Computed values

- BaSrZr2O6 (space group Cmmm): SevenNet-0 (machine-learned potential) energy relative to the I-42m structure 7.30 meV/atom